DFT results

At the r2SCAN ΔSCF level, an O atom (of a hydroxyl; neighbours In at 2.14 Å (which has 5 O), In at 2.35 Å (6 O), In at 2.41 Å (6 O); H at 0.976 Å; 0.98 Å from the defect) at interstitial H (charge -1; as a hydroxyl; nearest metals In at 2.4 Å, In at 2.6 Å, Zn at 2.6 Å, In at 2.6 Å and In at 3.3 Å) in amorphous In-Ga-Zn-O (In:Ga:Zn = 2:1:1) (remark: a learned potential made the glass; it may ionize in a larger cell; metals trap two of the electrons, and in HSE06 such forms are almost never as stable as charge +1; without the cell's charged background, about 0.2 eV higher per unit of positive charge) shows an EB(O 1s) − ⟨EB(O 1s, defect-free film)⟩ of 0.80 eV.
According to r2SCAN ΔSCF on r2SCAN+rVV10 geometries, an O atom (in C6H18HfN3O3; bonded to H and O; donating an H bond to O) of the adsorbed product of the step O-Hf(NMe2)3* + O3 → O-Hf(NMe2)2(NMeCH2-OOOH)* (earlier: Hf(NMe2)4 binds at O-H and loses NMe2 as HNMe2) on OH-terminated m-HfO2(-111) (terminal OH: 2.3 nm⁻², bridging OH: 2.3 nm⁻²) (surface coverage 0.76 nm⁻²) (remark: not checked against measurements; the product may have lower forms; less sure, as electrons probably drifted into a level that the hole pulls down) has an O 1s binding energy minus that of O bonded to O in gaseous O3 of -3.23 eV and a final-state relaxation contribution to the O 1s chemical shift referenced to O bonded to O in the free O3 molecule of -2.08 eV.
According to r2SCAN ΔSCF, an O atom (neighbours Zn at 1.92 Å (which has 4 O), Zn at 1.94 Å (4 O), Ga at 1.95 Å (5 O), Zn at 2.05 Å (5 O); 2.42 Å from the defect) at interstitial H (charge -1; as H on metal; nearest metals Ga at 1.6 Å, Ga at 2.0 Å, Zn at 2.6 Å, Zn at 3.1 Å and In at 3.3 Å) in amorphous In-Ga-Zn-O (In:Ga:Zn = 2:1:3) (remark: not checked against measurements; a learned potential made the glass; usually not the lowest form at this charge; without the cell's charged background, about 0.2 eV higher per unit of positive charge) has an EB(O 1s) − ⟨EB(O 1s, defect-free film)⟩ of -0.20 eV.
According to HSE06 ΔSCF on r2SCAN geometries, an O atom (neighbours Ga at 1.82 Å (which has 4 O), Ga at 1.87 Å (4 O), Zn at 2.01 Å (4 O); 2.41 Å from the defect) at interstitial H (charge -1; as H on metal; nearest metals Ga at 1.7 Å, Zn at 1.8 Å, Ga at 2.2 Å, Ga at 2.6 Å and In at 3.5 Å) in amorphous In-Ga-Zn-O (In:Ga:Zn = 1:3:6) (remark: not checked against measurements; a learned potential made the glass; usually not the lowest form at this charge; without the cell's charged background, about 0.2 eV higher per unit of positive charge) has an EB(O 1s) − ⟨EB(O 1s, defect-free film)⟩ of 0.13 eV.
According to r2SCAN ΔSCF on HSE06 geometries, an O atom (bonded to 3 Hf at 2.04 to 2.11 Å; 4.2 Å from the defect's centre; 1.6 Å into the amorphous HfO2 from the interface) at interstitial H (charge +1; 4.6 Å into the amorphous HfO2 from the interface) in a stack of HfO2 on SiO2 (both amorphous) (remark: atoms' shifts narrowly missed their lab check; one small model of the interface) has a ΔBE(O 1s) vs. the interior mean of defect-free amorphous HfO2 of 0.78 eV.
At the r2SCAN ΔSCF on HSE06 geometries level, an O atom (bonded to 4 Al at 1.85 to 1.98 Å; 4.0 Å from the defect's centre; 1.1 Å into the amorphous Al2O3 from the interface) at an O vacancy (charge +2; 5.1 Å into the amorphous Al2O3 from the interface) in a stack of Al2O3 on InGaZnO4 (both amorphous) (remark: atoms' shifts narrowly missed their lab check; one small model of the interface; includes a wider rearrangement of the stack; the band offset between the layers probably has the wrong sign; not converged with the cell's size) shows a ΔBE(O 1s) vs. the interior mean of defect-free amorphous InGaZnO4 of 2.33 eV.
According to r2SCAN ΔSCF, Ga on Sn's site next to Sb on Sn's site in rutile SnO2 in P42/mnm (charge 0, atom: O with 1 Sb at 1.98 Å, 1 Ga at 2.08 Å and 1 Sn at 2.08 Å, 2.0 Å from the defect) (remark: such values missed their lab check) has an O 1s BE shift vs. pristine crystal of 0.04 eV, an initial-state O 1s binding-energy shift with respect to the pristine crystal of 0.12 eV and a final-state relaxation contribution to the O 1s BE shift from the perfect-lattice value of -0.08 eV.
According to r2SCAN ΔSCF, an O atom (neighbours Ga at 1.86 Å (which has 4 O), Ga at 1.90 Å (4 O), In at 2.10 Å (5 O); 2.21 Å from the defect) at an O vacancy holding one H (charge +1; as H on metal; the missing O was bonded to 3 Ga; nearest metals Ga at 1.9 Å, Ga at 2.1 Å, Ga at 2.3 Å, In at 3.0 Å and Ga at 3.4 Å) in amorphous InGaO_x (In/Ga = 1/5) (remark: not checked against measurements; a learned potential made the glass; without the cell's charged background, about 0.2 eV higher per unit of positive charge) has an EB(O 1s) − ⟨EB(O 1s, defect-free film)⟩ of 0.61 eV.